P in place of one Ti atom 0.8 Å below the Si/Ti-terminated TiSi(210) surface, axes b < c < a, P relaxes off the site
functional: RPBE on rescaled rev-vdW-DF2 geometries
remark: the same calculation in rev-vdW-DF2 missed its lab check on pure metals
substitutional incorporation energy (P source: gaseous PH3 minus 3/2 H2, Ti sink: crystalline Ti): 2.60 eV
E_segr from a like site at 5.1 Å depth to this site (negative if exothermic): -0.99 eV

the gas-phase dissociative electron attachment e⁻ + SiH2(NSi2H6) → SiH(NSi2H6) + H⁻
functional: B2GP-PLYP-D3(BJ)//ωB97X-D3(BJ)
remark: not checked against measurements
thermochemical onset at 0 K: 1.80 eV

pristine (-111) facet of m-HfO2, Cl atom (bonded to O of the surface) of reacted Cl2 (split into Cl (on O) and Cl (on Hf)), surface coverage 0.76 nm⁻²
functional: PBEsol ΔSCF on r2SCAN+rVV10 geometries
remark: not checked against measurements; other products may be lower; less sure, as electrons probably drifted into a level that the hole pulls down
Cl 2p3/2 core-electron binding energy shift (ΔCEBE) relative to Cl bound to Cl in an isolated Cl2 molecule: -2.04 eV

tetragonal (P42/nmc) phase of HfO2 doped with Ba on 3.12% of cation sites, with 1.56% of the O sites vacant for charge compensation, in-plane cell vectors of the polar phase's (111) plane scaled by +3% biaxial strain, own orientation of lowest energy, one special quasi-random Hf31BaO63 cell
functional: HSE06 on r2SCAN+rVV10 geometries
remark: not checked against measurements; the tetragonal cell is distorted, and is tetragonal only on average
calculated bandgap energy (counting any defect levels): 5.80 eV

Rh (space group Fm-3m), Mg on Rh's site
functional: PBEsol
remark: this method missed its lab check
hydrostatic strain-induced shift in formation energy at ΔV/V = -1.5%: 45 meV
hydrostatic strain-induced shift in formation energy at ΔV/V = +1.5%: -51 meV
ΔE_f at -2% biaxial strain in the (111) plane: 68 meV
ΔE_f at +2% biaxial strain in the (111) plane: -116 meV
change in defect formation energy at -1% strain under uniaxial stress along [100]: 10 meV
change in defect formation energy at +1% strain under uniaxial stress along [100]: -15 meV

clean Mo(110), surface Mo atom (bonded to H and 10 Mo; level with the adsorbate-free surface's top heavy atom; one of 4 alike) beside reacted H2S (split into S (on Mo) and 2 × H (on Mo)), surface coverage 0.89 nm⁻²
functional: RPBE ΔSCF on r2SCAN+rVV10 geometries
remark: other products may be lower
Mo 3d5/2 XPS peak position on a Fermi-referenced binding-energy scale calibrated with one measured line: 227.73 eV
ΔE_B(Mo 3d5/2) relative to the substrate line: -0.17 eV

hydroxylated α-Al2O3(0001) surface (15.3 bridging OH nm⁻²), reaction O-H* + O-Si(OEt)3* → (O)2Si(OEt)2* + EtOH (later ligand exchange; following O-H* + Si(OEt)4 → O-Si(OEt)3* + EtOH; the grafted Si is bonded to one O of the surface), 1.37 nm² supercell
functional: HSE06-D3(BJ)//r2SCAN+rVV10
remark: r2SCAN+rVV10 missed its lab check on barriers
activation energy E_a: 1.24 eV
E_a,rev (from adsorbed products): 0.95 eV

Pd (space group Fm-3m), N–vacancy complex, N coordinated by 5 Pd, vacancy formation energy included, N referenced to gas-phase N2
functional: PBEsol on rescaled r2SCAN geometries
remark: not checked against measurements; run without spin, though r2SCAN would give the crystal moments
dissolution energy neglecting zero-point vibrations: 2.16 eV
ΔE_sol (with r2SCAN ZPE correction): 2.17 eV

the aqueous cleavage of the Sc-N bond of Sc(OH)2(H2O)-NHSc(OH)2(H2O) (a cluster model of ScN) by HF2⁻, 3 further explicit waters, etchant at 1 mol/L, a path on which the metal first binds the new group
functional: ωB97M-V/SMD//B3LYP-D4
remark: this method missed its lab check; includes the metal's uptake of water; the metal may hold too few waters; forms with a further bridge, which can be much lower, were left out
free energy of the product complex with respect to the isolated reactants at 25 °C: -158.0 kJ/mol

Li2PtSb (space group F-43m)
functional: RPBE + Boltzmann transport with electron-phonon scattering
remark: the same calculation in r2SCAN missed its lab check
phonon-limited electrical resistivity at 295 K: 21.7 uOhm cm
electron mean free path at 295 K, ρλ/ρ_ph: 5.51 nm

a-InGaZnO4 model prepared by cooling at 3 K/ps, Zn atom (bonded to 4 O at 1.90 to 2.08 Å), no defects, quench #5
functional: LAK on r2SCAN geometries
remark: such values missed their lab check; a learned potential made the glass
⁶⁷Zn quadrupole coupling constant (C_Q): -19.7 MHz

gaseous HfMe, name: methylhafnium
functional: ωB97X-D3(BJ)
vibrational zero-point energy: 0.876 eV
smallest harmonic wavenumber: 208 cm⁻¹
highest harmonic vibrational frequency: 3092 cm⁻¹

tetragonal (P42/nmc) phase of ZrO2 doped with Yb on 6.25% of cation sites, with 1.56% of the O sites vacant for charge compensation, no applied stress, one SQS realization with cell contents Zr30Yb2O63
functional: r2SCAN
remark: the same calculation in r2SCAN+rVV10 missed its lab check
direction-averaged clamped-strain static permittivity: 46.3
smallest eigenvalue of the static ε_r tensor at zero strain change: 20.3
middle principal static relative permittivity at fixed strain: 57.5
maximum principal value of the clamped static dielectric tensor (constant strain): 61.1

H⁺ fragment ion production via e⁻ + RuH(PF3)3 → Ru(PF3)3 + H⁺ + 2e⁻ in the gas phase
functional: B2GP-PLYP-D3(BJ)//ωB97X-D3(BJ)
remark: not checked against measurements; a ground state's spin is unsure
thermochemical onset at 0 K: 16.16 eV

(0001) face of AlN with three quarters of its outermost aluminum atoms bound to NH2 and the remainder to NH3, Cl atom (bonded to Al; accepting an H bond from N) of intact adsorbed AlMe2Cl, surface coverage 1.00 nm⁻²
functional: r2SCAN on r2SCAN+rVV10 geometries
remark: the slab has an unscreened polarization field
net Bader charge of the chlorine atom in the ground state: -0.83 e
final-state partial charge on Cl from Bader analysis, including the charge of the core hole: 0.00 e
number of electrons gained by the adsorbate on core-hole formation from Bader analysis, which overestimates the charge transfer: 0.10

AlMe2Cl adsorbed on α-cristobalite SiO2(101) with 4.9 Si-CH3 per nm², undissociated, 0.61 molecules/nm²
functional: ωB97M-V//r2SCAN+rVV10
remark: not checked against measurements
adsorption energy with respect to 1/2 (AlMe2Cl)2(g): 0.15 eV

the gas-phase dissociation ReOF3 → ReOF2 + F
functional: ωB97M-V//ωB97X-D3(BJ)
remark: not checked against measurements
energy required to break the bond at T = 0 K: 4.03 eV

the first intermediate in the aqueous cleavage of the Si-Si bond of Si(OH)3-SiH3 (a cluster model of silicon) by water, 1 further explicit water, in pure water, associative path; at this point: adduct
functional: B3LYP-D4/C-PCM
internuclear distance of the scissile Si–Si bond to the leaving group: 2.420 angstrom

aqueous Si-N acid hydrolysis of Si(NH2)2F-NHSiH3 (SiN cluster model) with H3O⁺, 1 further explicit water, etchant at 1 mol/L, an alternative to the lowest path found, associative path
functional: DLPNO-CCSD(T)/CBS//B3LYP-D4 plus ωB97M-V/SMD solvation
remark: this method missed its lab check; with so few waters the separated reactants lie too high, so the etchant seems too reactive; ωB97M-V's Si-N barriers are far below those from measured etch rates
ΔG‡ at 25 °C (maximum rise in G from the reactants or any prior minimum): 89.9 kJ/mol

clean Ru(0001), reaction [C4H9S]* + Hf(NMe2)4 → NMe2* + [C4H9S]Hf(NMe2)3 (Hf(NMe2)4 = tetrakis(dimethylamido)hafnium) at a full inhibitor layer of butanethiol (bound by BuSH → C4H9S* + ½ H2; 5.7 per nm²), less one molecule per cell,, surface cell area 1.57 nm²
functional: optB88-vdW//r2SCAN+rVV10
remark: not checked against measurements; from a constrained structure, not a true saddle
apparent barrier (transition state vs. separated reactants): 3.97 eV
surface reaction barrier starting from the adsorbed state: 4.90 eV

gas-phase reaction AsClBr2⁻ → AsBr2 + Cl⁻
functional: ωB97M-V//ωB97X-D3(BJ)
remark: not checked against measurements
fragmentation energy at 0 K: 1.48 eV

isolated slab with 6 metal-atom layers built from bulk P42/nmc Hf0.5Zr0.5O2 in the (101) orientation, indexed on a 3.6 × 3.6 × 5.2 Å cell, Hf and Zr in alternate planes, bare, doped with 1 Ti for Hf per 45 Å² cell, dopants in the second cation layer
functional: r2SCAN+rVV10
remark: not checked against measurements
doping reaction energy (reactant: rutile TiO2, by-product: monoclinic HfO2): 0.109 eV per Ti
dopant-induced shift in the vacuum-level step ΔE_vac (dopant side minus far side): 0.07 eV

Ti_4 cluster on the clean W-terminated WC(0001) surface, lowest-energy structure found, unreacted with the surface
functional: r2SCAN+rVV10
remark: this method missed its lab check
E_b = [n E_adatom/slab − E_cluster/slab − (n − 1) E_slab]/n: 0.06 eV
single-atom removal energy, referenced to an isolated adatom on the surface: 0.06 eV
energy per atom above the bulk-metal reference: 0.12 eV
E_bind per atom, free-atom reference (positive = stable): 4.75 eV
energy cost of dividing into two surface-bound clusters with 2 and 2 atoms: 0.28 eV

gaseous AsClBr, name: bromochloroarsenic
functional: ωB97M-V without VV10//ωB97X-D3(BJ)
remark: not checked against measurements
static electronic polarizability (α_xx + α_yy + α_zz)/3: 10.1 Å³